DFT results

| formula | space group | system | method | remark | result |
|---|---|---|---|---|---|
| La₂Ni₂SnSiN₂ | No. 99 | - | DFT-r2SCAN | - | density of states within about 0.2 eV of the Fermi level 0.457 states/eV per atom; shear modulus (Hill average) 56.83 GPa; Young's modulus (Hill average) 148.4 GPa; elastic constant C11 169.7 GPa; elastic constant C12 98.60 GPa; elastic constant C13 96.08 GPa |
| BeCu3Te4 | P-43m | - | DFT-r2SCAN | - | density of states within about 0.2 eV of the Fermi level 0.583 states/eV per atom |
| Hf₂TiSe₆ | No. 12 | ε_[010] = -1%, uniaxial | DFT (LDA) | - | density of states within about 0.2 eV of the Fermi level 0.131 states/eV per atom |
| Ni5Si3 | Cmmm | - | DFT-PBEsol | - | density of states within about 0.2 eV of the Fermi level 0.443 states/eV per atom |
| hcp Al | P63/mmc | - | OFR2 | - | density of states within about 0.2 eV of the Fermi level 0.415 states/eV per atom; mean Fermi velocity 14.39 10⁵ m/s |
| BaPtAl2 | Cmcm | - | DFT-PBEsol | - | density of states within about 0.2 eV of the Fermi level 0.603 states/eV per atom |
| Ti5Te4 | I4/m | -2% uniaxial strain along [110] | GAM | doubtful: the average over energy may be far from the value at the Fermi level itself, and can even change the other way | density of states within about 0.2 eV of the Fermi level 0.793 states/eV per atom |
| TiCo₂As₂ | No. 164 | ε_[11̄00] = +1%, uniaxial | DFT-r2SCAN | - | density of states within about 0.2 eV of the Fermi level 0.731 states/eV per atom; energy relative to the unstrained cell 0.635 meV/atom; uniaxial stress, positive in tension 1.535 GPa |
| AgCu | No. 11 | uniaxial ε_[001] = +1.5%, ε⊥ = 0 | DFT-r2SCAN | - | density of states within about 0.2 eV of the Fermi level 0.297 states/eV per atom; energy relative to the unstrained cell 1.561 meV/atom; uniaxial stress, positive in tension 2.510 GPa |
| Si₅C₂Sn₃ | No. 8 | at 10 GPa | OFR2 | - | density of states within about 0.2 eV of the Fermi level 0.184 states/eV per atom |
| Hf₂ZnAl | No. 47 | - | DFT-r2SCAN | - | density of states within about 0.2 eV of the Fermi level 0.667 states/eV per atom; mean Fermi velocity 3.562 10⁵ m/s; shear modulus (Hill average) 52.38 GPa; Young's modulus (Hill average) 136.6 GPa; Poisson's ratio (Hill average) 0.304; longitudinal speed of sound in a polycrystal 4.254 km/s |
| Ta₇V | No. 47 | (100) plane strained biaxially by -0.8% | DFT-PBEsol | - | density of states within about 0.2 eV of the Fermi level 1.402 states/eV per atom; energy relative to the unstrained cell 1.566 meV/atom; mean in-plane stress, positive in tension -1.959 GPa |
| MgCuSTe | No. 123 | at 3 GPa | AM05 | - | density of states within about 0.2 eV of the Fermi level 0.394 states/eV per atom; mean Fermi velocity 5.572 10⁵ m/s |
| PtCo₄In | No. 187 | - | OFR2 | - | density of states within about 0.2 eV of the Fermi level 1.236 states/eV per atom; spin polarisation near the Fermi level -68.14 %; largest spin moment on one atom 1.750 μB |
| WSiC₂ | No. 186 | - | DFT-PBEsol | - | density of states within about 0.2 eV of the Fermi level 0.454 states/eV per atom |
| MgZr₃Ir₂NiZn₂ | No. 38 | - | AM05 | - | density of states within about 0.2 eV of the Fermi level 0.690 states/eV per atom |
| Re₂Se₃Te | No. 156 | - | rev-vdW-DF2 | - | density of states within about 0.2 eV of the Fermi level 0.930 states/eV per atom |
| CuInSn | F-43m | +2% uniaxial strain along [100] | DFT-PBEsol | - | density of states within about 0.2 eV of the Fermi level 0.363 states/eV per atom; mean Fermi velocity 11.59 10⁵ m/s; energy relative to the unstrained cell 1.220 meV/atom; uniaxial stress, positive in tension 1.021 GPa |
| RuPdCo | No. 156 | - | PBEsol+SOC | - | density of states within about 0.2 eV of the Fermi level 1.119 states/eV per atom; largest spin moment on one atom 1.921 μB; largest orbital moment on one atom, in size 0.103 μB |
| Nb₆CuAsP | No. 174 | (0001) plane strained biaxially by +2.4% | OFR2 | - | density of states within about 0.2 eV of the Fermi level 0.871 states/eV per atom |
| Ta₂NbRu₃ | No. 123 | - | WC | - | density of states within about 0.2 eV of the Fermi level 0.695 states/eV per atom |
| Au₂SnSb | No. 123 | - | DFT (LDA) | - | density of states within about 0.2 eV of the Fermi level 0.443 states/eV per atom; mean Fermi velocity 11.38 10⁵ m/s |
| CoSn | No. 12 | - | WC | - | density of states within about 0.2 eV of the Fermi level 0.768 states/eV per atom |
| YGaSnSi | No. 123 | with the lattice vectors of YGaSiGe | DFT-PBEsol | - | density of states within about 0.2 eV of the Fermi level 0.451 states/eV per atom |
| HfZrTaSe6 | Cm | - | r2SCAN+D3(BJ) | - | density of states within about 0.2 eV of the Fermi level 0.321 states/eV per atom; shear modulus (Hill average) 26.55 GPa; Young's modulus (Hill average) 64.39 GPa; Poisson's ratio (Hill average) 0.213 |
| Ge2S3Te | - | sheet, +1.6% biaxial strain in its plane | SCAN+rVV10 | - | density of states within about 0.2 eV of the Fermi level 0.208 states/eV per atom |
| ZnInBiTe | No. 160 | - | DFT-PBEsol | - | density of states within about 0.2 eV of the Fermi level 0.041 states/eV per atom |
| Ti₃Ga₄ | No. 71 | uniaxial ε_[100] = +2%, ε⊥ = 0 | DFT-PBEsol | - | density of states within about 0.2 eV of the Fermi level 0.530 states/eV per atom; energy relative to the unstrained cell 2.654 meV/atom; uniaxial stress, positive in tension 3.277 GPa |
| Ru4Cu | Immm | - | AM05 | - | density of states within about 0.2 eV of the Fermi level 1.040 states/eV per atom |
| Cd3SnS2Se2 | Pmm2 | - | DFT-r2SCAN | - | density of states within about 0.2 eV of the Fermi level 0.110 states/eV per atom |
| Fe₂Ir₄Au₃ | No. 12 | - | DFT-r2SCAN | - | density of states within about 0.2 eV of the Fermi level 0.912 states/eV per atom; spin polarisation near the Fermi level 1.56 %; largest spin moment on one atom 3.252 μB |
| ZrVS₃Se | No. 6 | - | MS-B86bl | - | density of states within about 0.2 eV of the Fermi level 0.312 states/eV per atom; spin polarisation near the Fermi level 75.78 %; largest spin moment on one atom 1.306 μB |